DFT results

1. a-InGaZnO4 (low density, 5.53 g/cc), H atom (neighbours Zn at 1.65 Å (which has 3 O), In at 1.85 Å (4 O); nearest O at 2.74 and 2.88 Å) at interstitial H (charge -1; as H on metal; nearest metals Zn at 1.7 Å, In at 1.9 Å, Ga at 3.1 Å, Ga at 3.4 Å and Zn at 3.4 Å): HSE06 on r²SCAN geometries (remark: such values missed their lab check, which had only other elements; a learned potential made the glass; usually not the lowest form at this charge) ²H C_Q 0.081 MHz, asymmetry parameter of the nuclear quadrupole interaction 0.18
2. Ga2O3 with an amorphous structure, H atom (neighbours Ga at 1.60 Å (which has 4 O), Ga at 2.13 Å (4 O); nearest O at 2.39 and 2.53 Å) at an O vacancy holding one H (charge -1; as H on metal; the missing O was bonded to 3 Ga; nearest metals Ga at 1.7 Å, Ga at 1.8 Å, Ga at 2.5 Å, Ga at 3.0 Å and Ga at 3.7 Å): HSE06 on r²SCAN geometries (remark: such values missed their lab check, which had only other elements; a learned potential made the glass; metals trap two of the electrons, and in HSE06 such forms are almost never as stable as charge +1) ²H C_Q 0.064 MHz, asymmetry parameter of the nuclear quadrupole interaction 0.26
3. amorphous In-Ga-Zn oxide (In:Ga:Zn = 1:3:2), H atom (neighbours Ga at 1.71 Å (which has 4 O), In at 2.00 Å (4 O); nearest O at 2.52 and 2.66 Å) at an O vacancy holding one H (charge +1; as H on metal; the missing O was bonded to 1 In and 2 Ga; nearest metals Ga at 1.8 Å, In at 2.1 Å, Ga at 2.8 Å, Ga at 3.2 Å and Ga at 3.2 Å): HSE06 on r²SCAN geometries (remark: such values missed their lab check, which had only other elements; a learned potential made the glass) ²H C_Q 0.044 MHz, asymmetry parameter of the nuclear quadrupole interaction 0.62
4. amorphous phase of In-Ga-Zn-O with 1:4:1 cation stoichiometry, H atom (neighbours Ga at 1.67 Å (which has 4 O), Ga at 1.72 Å (4 O); nearest O at 2.49 and 2.55 Å) at an O vacancy holding two H (charge +2; as one H on metal and a hydroxyl; the missing O was bonded to 1 In and 2 Ga; nearest metals Ga at 1.6 Å, Ga at 2.0 Å, In at 2.6 Å, Ga at 3.2 Å and Ga at 3.3 Å): DFT-r2SCAN (remark: such values missed their lab check, which had only other elements; a learned potential made the glass) ²H C_Q 0.100 MHz, asymmetry parameter of the nuclear quadrupole interaction 0.03
5. amorphous phase of In-Ga-Zn-O with 2:1:1 cation stoichiometry, H atom (neighbours Ga at 1.62 Å (which has 3 O), Zn at 1.99 Å (4 O); nearest O at 2.55 and 2.68 Å) at an O vacancy holding one H (charge +1; as H on metal; the missing O was bonded to 2 Ga and 1 Zn; nearest metals Ga at 1.8 Å, Zn at 1.9 Å, Ga at 2.6 Å, Ga at 2.7 Å and Ga at 3.7 Å): LAK on r²SCAN geometries (remark: such values missed their lab check, which had only other elements; a learned potential made the glass) ²H C_Q 0.059 MHz, asymmetry parameter of the nuclear quadrupole interaction 0.27
6. amorphous phase of In-Ga-Zn-O with 4:2:3 cation stoichiometry, H atom (of a hydroxyl; nearest O at 0.978 and 1.82 Å; its O has Zn at 2.01 Å (which has 4 O), Zn at 2.05 Å (5 O), In at 2.25 Å (4 O)) at interstitial H (charge -1; as a hydroxyl; nearest metals Zn at 2.3 Å, Ga at 2.5 Å, Zn at 2.6 Å, In at 2.8 Å and Zn at 2.9 Å): HSE06 on r²SCAN geometries (remark: such values missed their lab check, which had only other elements; a learned potential made the glass; it may ionize in a larger cell; metals trap two of the electrons, and in HSE06 such forms are almost never as stable as charge +1; includes a lasting rearrangement of the glass) ²H C_Q 0.256 MHz, asymmetry parameter of the nuclear quadrupole interaction 0.04